Simulation summary

[DFT (PBEsol)] WMoSi2 (space group P-3m1), (10-10) slab, thickness t = 5.4 Å: electron work function = 4.6 eV
[DFT (LDA)] rutile ZnF2 (space group P42/mnm), (001) slab, thickness t = 4.7 Å: specific surface energy = 1.2 J/m^2
[PET-OMat-S (machine-learned potential)] Co3Re (space group Imm2): E_form = 0.1 eV/atom
[DFT (PBEsol)] Cd4Zn2Te3S3 (space group C2): D_calc = 5.420 g/cm³, mean NN distance = 2.507 Å, lattice parameter along the a axis = 13.32 Å, b = 6.010 Å, c-axis lattice parameter = 8.505 Å, interaxial angle β in the conventional cell = 107.6 °
[DFT (r2SCAN)] Ti2NbN3 (space group Pmmm): electronic DOS in a window of about ±0.4 eV centered on the Fermi energy = 0.427 states/eV per atom
[DFT (PBE)] half-Heusler ScAuSn (space group F-43m), (110) surface, 4.6 Å film: valence band maximum below the vacuum level = 4.1 eV
[PW91] CaMgCo4O8 (space group Amm2) (remark: doubtful: it includes the strain energy of another functional's geometry): E_form = -1.5 eV/atom
[PBE0@PBE] Sr4Se3S (space group Pm-3m), neutral S vacancy, 32-atom cell: theoretical max. energy gap near EF = 2.526 eV, theoretical ε(lowest unoccupied) − ε(highest occupied) = 1.221 eV
[DFT (PBEsol)] CrBO3 (space group R-3c), neutral O interstitial, 40-atom cell: displacement d_max of the most displaced host atom = 0.742 Å
[HSE06@PBE] Ga2AlAs3 (space group Imm2), (010) slab, thickness t = 6.0 Å: valence band maximum below the vacuum level = 5.6 eV
[DFT (PBEsol)] TaSiCSn (space group Pmm2): electronic DOS in a window of about ±0.4 eV centered on the Fermi energy = 0.481 states/eV per atom
[r2SCAN+D3(BJ)-ATM] Sc2GaAlO6 (space group R3), point defect Sn_Ga, substituted fraction x = 1/4: theoretical max. energy gap near EF = 3.494 eV, theoretical ε(lowest unoccupied) − ε(highest occupied) = 0.596 eV
[DFT (PBE)] AuCuSn2 (space group P-3m1), (10-10) slab, thickness t = 3.7 Å (remark: doubtful: it includes the strain energy of another functional's geometry): specific surface energy = 0.6 J/m^2
[DFT (PBE)] Na2TaNbO6 (space group C2): E_form = -2.6 eV/atom
[DFT (r2SCAN)] NaGaSe2 (space group I4/mcm): lattice parameter along the a axis = 7.600 Å, c-axis lattice parameter = 6.386 Å
[DFT (r2SCAN)] HfNbCN (space group R3m): electronic DOS in a window of about ±0.2 eV centered on the Fermi energy = 0.328 states/eV per atom, average vF = 6.679 10⁵ m/s
[DFT (LDA)] BaSrSi4 (space group I-4m2), (100) slab, thickness t = 9.0 Å: electronic DOS in a window of about ±0.2 eV centered on the Fermi energy = 0.398 states/eV per atom
[DFT (LDA)] HfZrS4 (space group C2/m), two-dimensional crystal, 1-layer: cleaving energy = 0.3 J/m^2
[DFT (r2SCAN)] FeCo3 (space group P4/mmm), neutral point defect Co_Fe, periodic cell with 32 atoms: electronic DOS in a window of about ±0.4 eV centered on the Fermi energy = 0.730 states/eV per atom, electron spin polarization in an energy window around EF = -65.63 %, cell spin magnetic moment = 63.85 Bohr magnetons, largest local spin magnetic moment μ_spin = 2.841 Bohr magnetons
[SevenNet-0 (machine-learned potential)] Fe3Ni2 (space group C2/m), (100) surface, 5.7 Å film: specific surface energy = 1.5 J/m^2
[DFT (PBEsol)] Fe2CoNi2 (space group I4mm), (110) slab, thickness t = 3.5 Å: electron work function = 4.7 eV
[DFT (PBE)] Ge2SeS3 (space group C2) (remark: doubtful: it includes the strain energy of another functional's geometry): mixing energy relative to GeSe2 and GeS2 in the I-42d structure = 1.997 meV per atom
[DFT (PBEsol)] HfSiC2 (space group R3m), (11-20) slab, thickness t = 5.0 Å: valence band maximum below the vacuum level = 3.7 eV
[PBE+D3(BJ)] Sn2PtSSe5 (space group Cm), two-dimensional crystal, 2-layer-thick film: harmonic mean of the directional hole effective masses = 1.199 m_e